Calculated properties

Ra<sub>6</sub>BaIr<sub>2</sub>Te<sub>2</sub> [P-3m1, no. 164] by r²SCAN+rVV10 → mean atomic volume 47 Å^3/atom
TaWC<sub>2</sub> [P-6m2, no. 187] by r2SCAN → calculated bandgap energy 0.0 eV
Y<sub>2</sub>Sn<sub>3</sub>Te<sub>6</sub> [C2/m, no. 12] by HSE06 → calculated minimum direct band gap 0.74 eV
NiGaAlO4 [P4122], temperature: 300 by Boltzmann equation in PET-OMat, on a structure that the potential relaxed and DFT didn't → MLIP-BTE fraction of phonon thermal conductivity arising from intermode tunneling at 300 K 1.69 %, four-phonon scattering fraction for heat-carrying phonons at 300 K (BTE, MLIP) 2.2 %, phonon MFP at 50% of cumulative κ<sub>L</sub> at 300 K from the Boltzmann transport equation with an MLIP 191.7 nm, lattice contribution to the a-axis thermal conductivity at 300 K (MLFF + BTE) 29.97 W/m-K, lattice thermal conductivity κ<sub>b</sub> at 300 K from BTE calculations with an ML potential 29.97 W/m-K, κ<sub>ph</sub> ∥ c (300 K, BTE, ML potential) 31.32 W/m-K
Lu<sub>4</sub>Mo<sub>5</sub>Re<sub>3</sub> [R-3m, no. 166] by r2SCAN → density 12.97 g/cm3, E<sub>hull</sub> (compound itself excluded from the hull) 25 meV atom⁻¹, cohesive energy 5.78 eV atom⁻¹, Fermi-level density of states 0.66 per eV per atom
V3WN4 [P-6m2], (11-20) surface by r2SCAN → work function 4.7 eV
CaSn<sub>2</sub>S<sub>2</sub> [P-3m1, no. 164] by r²SCAN+rVV10 → net spin moment 0.0 μ_B/atom
InPaO3 [Pm-3m] by HSE06 (remark: without LO-TO splitting) → highest-frequency Γ mode without LO–TO splitting 393 cm⁻¹
La<sub>2</sub>BiTe [R-3m, no. 166], spin-orbit: if heavy by the bands' velocities (r²SCAN, with PBEsol's spin-orbit correction) → Drude plasma frequency from r2SCAN, SOC-corrected where applicable 3.64 eV
YCdZn<sub>2</sub>P<sub>3</sub> [Cmc2<sub>1</sub>, no. 36] by r²SCAN+rVV10 → density 4.96 g/cm3, cohesive energy 3.52 eV atom⁻¹
molybdenum dioxide (MoO<sub>2</sub>) [I4/m, no. 87] by r²SCAN+U → modulus of elasticity in shear 32 GPa, Young's modulus 84 GPa
Fe<sub>3</sub>Be<sub>2</sub>Si<sub>3</sub> (1 1 2) [P4/mmm, no. 123], NM calculation by PBEsol → surface energy 2.5 J/m²
rock-salt yttrium arsenide [Fm-3m, no. 225], NM calculation by r2SCAN → calculated bandgap energy 0.0 eV
Pb<sub>6</sub>ZrO<sub>8</sub> [P2<sub>1</sub>/c, no. 14] by Meep, on r²SCAN with the gap of HSE06 → wire-grid polarizer extinction ratio at 248 nm 43.6 dB, wire-grid transmittance T at λ = 248 nm 42 %
PrRe4Si2 [Cmmm], (010) surface by r2SCAN → work function 2.1 eV
ZrNb6 [R-3], (41-50) surface by r2SCAN → surface energy 2.1 J/m²
K2LiVSi2 [P-4m2] by LAK → E<sub>f</sub> 0.1 eV atom⁻¹
TaNb6Al [Pmm2], (111) surface by r2SCAN → surface energy 2.5 J/m²
BeSiS<sub>3</sub> [P4<sub>2</sub>/mcm, no. 132] by r2SCAN → net spin moment 0.0 μ_B/atom
NaH [F-43m] by HSE06 → calculated minimum direct band gap 5.38 eV
Ta3V3C [Fd-3m] by PBEsol, at 300 K with vibrations → PBEsol volume at 300 K including vibrational effects 14.04 Å^3/atom
Zr<sub>2</sub>S (10-13) [P6<sub>3</sub>/mmc, no. 194] by r2SCAN → work function 3.6 eV
RbPd<sub>5</sub>Sb<sub>3</sub> [Cmcm, no. 63] by r²SCAN, from the Fermi surface → ⟨ω<sub>p</sub>⟩ 2.88 eV
Y<sub>3</sub>As<sub>2</sub>Se [Immm, no. 71] by r²SCAN+rVV10 → net spin moment 0.0 μ_B/atom